1. PtBi₂ [P-3m1, #164]: r2SCAN+rVV10 energy of formation -0.21 eV per atom
2. CaMg2GaN3 [Cm]: r2SCAN energy of formation -0.80 eV per atom
3. Mg₃In [Fm-3m, #225]: PBE energy of formation -0.04 eV per atom
4. RbCaH3 [Pm-3m]: r2SCAN+rVV10 energy of formation -0.52 eV per atom
5. CsCrSbO₆ [Pmma, #51]: r2SCAN energy of formation -1.80 eV per atom
6. TaSe2Br2 [C2/m]: HSE06+D3 energy of formation -0.81 eV per atom
7. CuBe₂InTe₄ [I-4, #82]: r2SCAN energy of formation -0.40 eV per atom
8. CsLuO2 [I-42d]: r2SCAN energy of formation -2.85 eV per atom